Calculated properties

At the BLYP level, the (100) surface plane of Ti5MoN6 (C2/m) (13.4 Å thin film) shows a density of states within about 0.2 eV of the Fermi energy of 0.469 states/eV per atom.

According to PBEsol, the (111) surface plane of CoCu3 (Pm-3m) (8.2 Å thin film) has a density of states within about 0.2 eV of the Fermi energy of 1.180 states/eV per atom, a spin polarization ratio near the Fermi energy of -60.88 % and a largest local spin magnetic moment μ_spin of 1.526 Bohr magnetons.

At the LDA (VWN) level, the (110) surface plane of ZrTiN2 (P4/mmm) (6.6 Å thin film) shows a density of states within about 0.2 eV of the Fermi energy of 0.436 states/eV per atom.

At the PBEsol level, a slab cut parallel to the (110) plane of YPtCd (≈8-Å-thick layer) shows a density of states within about 0.2 eV of the Fermi energy of 0.642 states/eV per atom.

At the PBEsol level, the (001) surface plane of face-centered cubic Pd (3.9 Å thin film) shows a density of states within about 0.2 eV of the Fermi energy of 2.093 states/eV per atom.

According to r2SCAN, a two-dimensional structure of tetragonal FeTe (P4/nmm) (layer count 4) has a density of states within about 0.2 eV of the Fermi energy of 0.492 states/eV per atom, a spin polarization ratio near the Fermi energy of 32.68 % and a largest local spin magnetic moment μ_spin of 2.554 Bohr magnetons.

According to PBEsol, a slab cut parallel to the (010) plane of BaSrMg2 (~8 Å thick, indexed on the ordered crystal's axes) has a density of states within about 0.2 eV of the Fermi energy of 0.984 states/eV per atom.

According to r2SCAN+rVV10, ZrMoSe2Te2 (Pm) has a density of states within about 0.2 eV of the Fermi energy of 0.534 states/eV per atom.

At the PBE level, the (001) surface plane of Cu (Fm-3m) (9.1 Å thin film) shows a density of states within about 0.2 eV of the Fermi energy of 0.285 states/eV per atom.

According to RPBE, the (110) surface plane of LaAu (Pm-3m) (15.8 Å thin film) has a density of states within about 0.2 eV of the Fermi energy of 0.963 states/eV per atom.

At the PBEsol level, the (001) surface plane of rock-salt HfC (Fm-3m) (7.0 Å thin film) shows a density of states within about 0.2 eV of the Fermi energy of 0.172 states/eV per atom.

According to LDA, the (100) surface plane of TiMo (Cmmm) (10.9 Å thin film) has a density of states within about 0.2 eV of the Fermi energy of 1.261 states/eV per atom.

According to LDA, a slab cut parallel to the (010) plane of TaNbN2 (ca. 12 Å thick, in the ordered crystal's own setting, outermost N sites occupied by P) has a density of states within about 0.2 eV of the Fermi energy of 0.513 states/eV per atom.

At the PBE level, the (11-20) surface plane of TiWTaC3 (P3m1) (9.2 Å thin film) shows a density of states within about 0.2 eV of the Fermi energy of 0.373 states/eV per atom.

According to PBEsol, Sr2CuO3 (Immm) has a density of states within about 0.2 eV of the Fermi energy of 0.122 states/eV per atom.

At the PBEsol level, IrAl3 (Pm-3m) shows a density of states within about 0.2 eV of the Fermi energy of 0.268 states/eV per atom and an average v_F of 9.436 10⁵ m/s.

At the vdW-DF-cx level, the (111) surface plane of L12 NbCo3 (Pm-3m) (10.3 Å thin film) shows a density of states within about 0.2 eV of the Fermi energy of 1.447 states/eV per atom.

At the r2SCAN+D3(BJ) level, HfSnS2Se2 (P2/m) shows a density of states within about 0.2 eV of the Fermi energy of 0.088 states/eV per atom.

According to LDA, the (110) surface plane of Co (Fm-3m) (8.6 Å thin film) has a density of states within about 0.2 eV of the Fermi energy of 1.158 states/eV per atom, a spin polarization ratio near the Fermi energy of -68.34 % and a largest local spin magnetic moment μ_spin of 1.791 Bohr magnetons.

According to PBEsol, the (101) surface plane of ScMo2Ga4 (I4/mmm) (4.1 Å thin film) has a density of states within about 0.2 eV of the Fermi energy of 0.682 states/eV per atom.

According to PBE, the (100) surface plane of HfPtSi2 (Pmn21) (8.2 Å thin film) has a density of states within about 0.2 eV of the Fermi energy of 0.385 states/eV per atom.

According to LDA, the (0001) surface plane of Mn3Sn (P63/mmc) (4.3 Å thin film) has a density of states within about 0.2 eV of the Fermi energy of 1.572 states/eV per atom, a spin polarization ratio near the Fermi energy of -28.21 % and a largest local spin magnetic moment μ_spin of 2.960 Bohr magnetons.

At the WC level, the (010) surface plane of MnCoP (Pnma) (6.9 Å thin film) shows a density of states within about 0.2 eV of the Fermi energy of 0.672 states/eV per atom, a spin polarization ratio near the Fermi energy of -8.59 % and a largest local spin magnetic moment μ_spin of 3.437 Bohr magnetons.

At the r2SCAN level, the (0001) surface of C40 TaSi2 (P6422) (11.0 Å film) shows a density of states within about 0.2 eV of the Fermi energy of 0.684 states/eV per atom.

At the PBEsol level, rock-salt TaC (Fm-3m) shows a density of states within about 0.2 eV of the Fermi energy of 0.314 states/eV per atom and an average v_F of 9.564 10⁵ m/s.

According to PBE, a two-dimensional structure of Bi2Te3-type In2Te3 (layer count 2) (remark: doubtful) has a density of states within about 0.2 eV of the Fermi energy of 0.329 states/eV per atom.

According to PBEsol, the (010) surface plane of Na6ZnGe2 (C2/m) (7.8 Å thin film) has a density of states within about 0.2 eV of the Fermi energy of 0.376 states/eV per atom.

According to LDA, a (100) film of WGeSi (about 8 Å thick) has a density of states within about 0.2 eV of the Fermi energy of 0.544 states/eV per atom.

At the PBEsol level, the (110) surface plane of AlCu (P4/mmm) (10.0 Å thin film) shows a density of states within about 0.2 eV of the Fermi energy of 0.290 states/eV per atom.

According to PBEsol, the (11-20) surface plane of CoAg (P-6m2) (8.0 Å thin film) has a density of states within about 0.2 eV of the Fermi energy of 1.063 states/eV per atom, a spin polarization ratio near the Fermi energy of -66.98 % and a largest local spin magnetic moment μ_spin of 1.776 Bohr magnetons.

At the PBEsol level, the (100) surface of θ-Al2Cu (I4/mcm) (12.0 Å film) (remark: doubtful) shows a density of states within about 0.2 eV of the Fermi energy of 0.374 states/eV per atom.

According to r2SCAN, a slab cut parallel to the (100) plane of NbSiAs (≈10-Å-thick layer) has a density of states within about 0.2 eV of the Fermi energy of 0.349 states/eV per atom.